Task: estimate the RPBE//r2SCAN+rVV10 result for the reaction GeCl2(g) → GeCl2* (addition to dangling bonds; the Ge atom bridges the two sites) at two bonded surface atoms (bare Ge and bare Ge) on otherwise H-saturated Ge(110) (1.36 nm² cell) (remark: r2SCAN+rVV10 missed its lab check on barriers; a barrierless path may exist; a lower path may exist).
Answer: activation energy from the adsorbed state 0.19 eV, apparent barrier referenced to separated reactants 0.00 eV and E_a,rev -0.01 eV

Task: estimate the r2SCAN+rVV10 result for the etch step Br2(g) → Br (held as an anion, near the surface but with no covalent bond to it) + Br (on a further Si and its neighbour Si), with the surface's Si-Si parted (the first reaction of Br2 near the Si-Si chain bond of (*Si)(*SiH)2SiBr) on hydrogen-terminated silicon (110) with one Si-H bond per top-layer atom (1.25 nm² cell) (remark: this method missed its lab check on barriers; a lower path may exist; another bond may react more easily).
Answer: activation energy from the adsorbed state 0.78 eV, ΔE‡ measured from the separated reactants 0.45 eV, E_a,rev 0.28 eV and largest energy rise from any state to a later one on the reaction profile (overall barrier) 0.78 eV

Task: estimate the ωB97M-V//r2SCAN+rVV10 result for the reaction AsH3(g) + CH3* → AsH2* + CH4(g) (exchange with a surface group; the molecule's H atom bonds to the surface group's C atom, and the rest of the molecule stays on the surface) at a surface Ga atom on otherwise adsorbate-free GaSb(110) surface (a neighbouring Sb bears H, 1.58 nm² cell) (remark: not checked against measurements).
Answer: activation energy from the adsorbed state 1.34 eV, apparent barrier referenced to separated reactants 0.61 eV and reverse reaction barrier relative to the adsorbed product state 1.77 eV

Task: estimate the r2SCAN+rVV10 result for the reaction Ga-N-H* + TiCl4 → Ga-N-TiCl3* + HCl (next cycle's ligand exchange; following N-H* + GaMe3 → N-GaMe2* + CH4 and then N-GaMe2* + NH3 → N-GaMe(NH2)* + CH4 and then N-GaMe(NH2)* + NH3 → N-Ga(NH2)2* + CH4; the grafted Ga is bonded to one N and one NH2 of the surface) on β-Si₃N₄(0001) surface with 6.0 NH₂/nm² and 6.0 NH/nm² (1.50 nm² cell) (remark: this method missed its lab check on barriers; a higher saddle may lie on the way).
Answer: activation energy from the adsorbed state 0.96 eV, E(TS) − E(separated reactants) -1.12 eV and reverse barrier height measured from the adsorbed product state 0.12 eV

Q: What does rev-vdW-DF2//r2SCAN+rVV10 give for the reaction SiHCl3(g) → SiHCl2* + Cl* (dissociative adsorption; SiHCl2 goes to the Ge atom and Cl to the Sn atom) at neighbouring atoms of two dimers in one row (bare Ge and bare Sn) on Ge(001)-(2×1):H surface, apart from the reacting sites (2.56 nm² cell) (remark: r2SCAN+rVV10 missed its lab check on barriers)?
A: The activation energy from the adsorbed state is 0.49 eV, the apparent barrier referenced to separated reactants is 0.06 eV, the E_a,rev is 1.32 eV and the maximum uphill energy along the reaction pathway, from any state to any later one is 0.49 eV.

Q: What does HSE06-D3(BJ)//r2SCAN+rVV10 with a ωB97M-V cluster correction give for the reaction Ga-O-H* + Sn(NMe2)4 → Ga-O-Sn(NMe2)3* + HNMe2 (next cycle's ligand exchange; following O-H* + GaMe3 → O-GaMe2* + CH4 and then O-GaMe2* + H2O → O-GaMe(OH)* + CH4 and then O-GaMe(OH)* + H2O → O-Ga(OH)2* + CH4; the grafted Ga is bonded to one O and one OH of the surface) on α-cristobalite SiO₂(101) with a single-silanol density of 4.9 nm⁻² (1.63 nm² cell) (remark: r2SCAN+rVV10 missed its lab check on barriers; a barrierless path may exist; a lower path may exist; the starting surface has a lower form)?
A: The activation energy from the adsorbed state is 0.58 eV, the E(TS) − E(separated reactants) is -1.44 eV, the reverse barrier height measured from the adsorbed product state is 1.19 eV and the overall energy barrier including desorption (largest rise from any state to a subsequent one) is 1.19 eV.

Task: estimate the rev-vdW-DF2//r2SCAN+rVV10 result for the etch step *Ga + *NH2 + HCl(g) + H2O(g) → *Ga-Cl + H2O(g) + NH3(g) (HCl turning NH2 into NH3, with H2O as the proton's relay) on GaN(101̄0) passivated with a single NH₂ on every outermost Ga and a single H on every outermost N (0.99 nm² cell) (remark: not checked against measurements; a higher saddle may lie on the way; a lower path may exist; the saddle covers only a later part of the step).
Answer: ΔE‡ relative to the initial state of the path 1.13 eV and ΔE‡ measured from the separated reactants -0.89 eV

Task: estimate the rev-vdW-DF2//r2SCAN+rVV10 result for the etch step F2(g) → F (on a further Ge) + F (on its neighbour Si and the site's own Ge), with the surface's Si-Ge (the named bond) parted (the first reaction of F2 near the Ge-Si back bond of (*Si)2(*SiF)GeF) on Si₀.₅Ge₀.₅(100)-(2×1) surface, each dimer atom capped by one F (near the site: one Si atom starts bonded to Si at 2.35, Ge at 2.39, Ge at 2.40, Ge at 2.40 Å, 1.22 nm² cell) (remark: r2SCAN+rVV10 missed its lab check on barriers; another bond may react more easily; one random arrangement of the alloy).
Answer: activation energy from the adsorbed state 0.02 eV, energy of the TS referenced to the separated reactants -0.17 eV, reverse reaction barrier 4.69 eV and effective activation energy E_a,eff (largest uphill climb from any state to a later one) 0.02 eV

Task: estimate the rev-vdW-DF2//r2SCAN+rVV10 result for the etch step *ZrF4 + HCl(g) → *ZrF4-Cl + H (on 1 O), where Cl is shared with Zr (HCl splitting its H-Cl bond) on fluorinated monoclinic ZrO2(-111), with 18.0 F per nm² (at a site with one Zr that starts bonded to O at 1.97, O at 1.99, O at 2.24, F at 2.02, F at 2.07, F at 2.16 and F at 2.36 Å, 1.33 nm² cell) (remark: not checked against measurements; a lower path may exist; the saddle may be that of another motion; the surface is metastable, as it has a lower form).
Answer: activation energy from the adsorbed state 1.55 eV, ΔE‡ measured from the separated reactants 1.22 eV and largest energy rise from any state to a later one on the reaction profile (overall barrier) 1.55 eV

Task: estimate the rev-vdW-DF2//r2SCAN+rVV10 result for the reaction Sn (adatom) + Sb (top layer) → Sn (top layer) + Sb (adatom) (an adatom's exchange into the top layer) on clean Si(001)-(2×1) surface with Sb as the topmost atomic layer (2.36 nm² cell) (remark: not checked against measurements; a spin crossing wasn't calculated; the path was followed in a higher electronic state).
Answer: activation barrier, largest rise from a minimum to a saddle 0.99 eV and E_a,rev (largest minimum-to-saddle rise) 0.19 eV

Task: estimate the r2SCAN+rVV10 result for the reaction O-H* + YCp3 → O-Y(C5H5)2* + CpH (first ligand exchange) on hydroxylated α-Al₂O₃(0001) with 15.3 bridging OH per nm² (1.37 nm² cell) (remark: this method missed its lab check on barriers).
Answer: activation energy from the adsorbed state 1.04 eV, E(TS) − E(separated reactants) 0.01 eV, reverse barrier height measured from the adsorbed product state 1.06 eV and overall energy barrier including desorption (largest rise from any state to a subsequent one) 1.04 eV

Task: estimate the ωB97M-V//r2SCAN+rVV10 result for the reaction C2H5* + H* → C2H6(g) (recombinative desorption) at two bonded surface atoms (In-C2H5 and P-H) on otherwise clean InP(111)A-2×2 (1.80 nm² cell) (remark: r2SCAN+rVV10 missed its lab check on barriers; a higher saddle may lie on the way).
Answer: activation energy E_a 1.90 eV and reverse reaction barrier relative to the adsorbed product state 2.42 eV

Task: estimate the RPBE//r2SCAN+rVV10 result for the ligand transfer F* + SiF2Cl2 → Cl* + SiF3Cl, which hands Cl to a top Zn atom (originally bonded to 4 F and 1 O) on fluorinated wz-ZnO(101̄0), 11.9 F nm⁻² (1.34 nm² cell) (remark: r2SCAN+rVV10 missed its lab check on barriers; the surface is metastable, as it has a lower form).
Answer: activation energy from the adsorbed state 0.71 eV, energy of the TS referenced to the separated reactants 1.05 eV, activation energy of the reverse reaction, measured from the adsorbed products 1.55 eV and overall barrier including desorption (largest rise from any state to a later one) 1.05 eV

Q: What does r2SCAN+rVV10 give for the reaction SiMe3* → SiMe2* + Me* (further dissociation; following SiMe3(NMe2) → SiMe3* + NMe2*; the grafted Si is bonded to one Rh of the surface) on clean Rh(111) (0.99 nm² cell) (remark: not checked against measurements; r2SCAN+rVV10's magnetism here may be an artefact)?
A: The activation energy E_a is 0.08 eV and the E_a,rev is 0.24 eV.

Q: What does RPBE//r2SCAN+rVV10 give for the reaction O-InMe2* + N2O → O-InMe(OMe)* + N2 (oxidant's insertion; following O-H* + InMe3 → O-InMe2* + CH4; the grafted In is bonded to one O and one OH of the surface) on hydroxylated bixbyite In₂O₃(111) bearing 3.4 bridging OH groups per nm² (1.78 nm² cell) (remark: not checked against measurements)?
A: The activation energy from the adsorbed state is 1.82 eV, the E(TS) − E(separated reactants) is 2.06 eV, the reverse barrier height measured from the adsorbed product state is 4.22 eV and the overall energy barrier including desorption (largest rise from any state to a subsequent one) is 2.06 eV.

Task: estimate the r2SCAN+rVV10 result for the reaction NH3(g) + Cl* → NH2* + HCl(g) (exchange with a surface group; the molecule's H atom bonds to the surface group's Cl atom, and the rest of the molecule stays on the surface) at a surface In atom on otherwise H-covered InN(0001) (H on three top atoms in four, a neighbouring In bears H, 1.30 nm² cell) (remark: not checked against measurements; a lower path may exist; no saddle was found).
Answer: activation energy from the adsorbed state 2.59 eV